KIrS₂ (R3̄m) was studied in r2SCANh, where its magnetization M equals 0.00 μB/atom.
Mg₂In₄Sn₂As₈H (Cm) (nonmagnetic calculation) was studied in r2SCAN, where its ΔH_f equals -0.26 eV/atom.
Within r2SCAN+rVV10, the (103) surface plane of Ag₂BiCuSe₄ (I4̄2m) (remark: perhaps lowered by a distortion) is found to have a surface energy σ of 0.40 J/m2.
Within r2SCAN+U+rVV10, Sm₂MnTiO₆ (P2₁/c) is found to have a crystal density of 6.88 g cm⁻³ and an energy above the convex hull of competing phases of -27 meV atom⁻¹.
Within r2SCAN, the (311̄) surface plane of Sc₄CN (C2/m) is found to have a surface energy σ of 1.27 J/m2.
ScNbNi₆ (Pmm2) was studied in RPBE (remark: −1.95 eV and −1.72 eV on other faces), where its CO adsorption energy (RPBE) equals -1.62 eV.
The (112) surface plane of SrAg₂Si₂ (I4/mmm) was studied in BEEF-vdW, on RPBE's structures, where its energy of adsorption E_ad of oxygen at the BEEF-vdW level equals -1.01 eV, its BEEF-vdW adsorption energy of OOH equals 2.48 eV and its BEEF-vdW adsorption energy of O relative to that of OOH equals -3.49 eV.
Mo₂Ir₂PtB₅ (Imm2) was studied in r2SCAN, where its computed band-gap energy equals 0.00 eV.
Within r2SCAN+rVV10, Sc₂NiAs (Amm2) is found to have a V/N of 17.5 Å³ per atom.
A Sᵢ center in Zr₈CO₃ (C2/m) was studied in r2SCAN (remark: with the framework broken), where its binding energy (BE) of one additional S atom equals 2.12 eV.
A neutral Va_{Zn} center in CsZnP (P6₃/mmc) was studied in r2SCAN, where its ΔM_tot per vacancy equals 1.29 Bohr magnetons.
NaGe₂N₃ (Cmc2₁) was studied in r2SCAN+rVV10, where its V/N equals 12.2 Å³ per atom.